DFT results

- rhombohedral YScCSe(11-20) slab [R3m], 8.9 Å film: EV93 ionization energy 3.48 eV
- K2GeF6 [Fm-3m], (111) surface, 14.2 Å film: DFT (r2SCAN) ionization energy 8.63 eV
- anatase hafnia(110) slab [I41/amd], 4.2 Å film: DFT-PBEsol ionization energy 5.34 eV
- monoclinic SrScAgTe3(100) slab [P21/m], 16.2 Å film: HISS+SOC ionization energy 5.73 eV
- trigonal Na6OTe2(10-10) slab [P-3m1], 17.6 Å film: hybrid DFT (HSE06) ionization energy 4.93 eV
- monoclinic AlNbO4 (aluminium niobate) [P2/c], (001) facet, 9.7 Å film: DFT (LDA) ionization energy 7.07 eV
- monoclinic CsAuClF2(100) slab [C2/m], 9.4 Å film: SCAN+rVV10 ionization energy 6.09 eV
- rhombohedral YZnAsO(11-20) slab [R-3m], 7.8 Å film: DFT-PBEsol ionization energy 4.19 eV
- monoclinic NbO2 (niobium dioxide) [P21/c], (001) facet, 5.1 Å film: DFT-PBEsol ionization energy 4.88 eV
- orthorhombic Y2GeAs(001) slab [Cmcm], 4.0 Å film: DFT-PBEsol ionization energy 2.82 eV
- InGa2AsSb2 [Imm2], (100) surface, 8.6 Å film: PBEsol+D3(BJ) ionization energy 4.77 eV
- Tl2ZnSiTe4 [I-42m], (100) surface, 12.5 Å film: DFT (LDA) ionization energy 5.46 eV
- In4GaP5 [I-4m2], (100) surface, 6.1 Å film: DFT (r2SCAN) ionization energy 5.37 eV
- orthorhombic BaSeS [Cmcm], two-dimensional (2D) nanosheet, 3 layers: HSE06+D3 ionization energy 5.11 eV
- trigonal LaLuO3 (lanthanum lutetium oxide) [P3m1], (11-20) facet, 7.5 Å film: hybrid DFT (HSE06) ionization energy 5.09 eV
- CdHg4Se4Te [I-4m2], (100) surface, 6.6 Å film: vdW-DF-cx ionization energy 5.13 eV